First-principles data

Crystal; Space group; System; Functional; Nearest-neighbor distance of Te at the dislocation core, charge state +1 [angstrom]; net atomic charge of Te at the dislocation core from Löwdin population analysis, charge state +1 [e]; Distance from the dislocation core center to the most stable site, q = +1 [angstrom]; Excess Voronoi cell volume in the defect-free core at its preferred segregation site (charge state +1) [%]
cubic GaAs; F4̄3m, cubic; Te_As at the Ga core of the perfect 60° dislocation, Burgers vector 1/2⟨110⟩, line along ⟨110⟩, glide plane (111), core structure: glide set, with a 5/7 ring and a single period, one defect per 16.0 Å of line; r²SCAN; 2.69; 0.19; 3.3; 15.2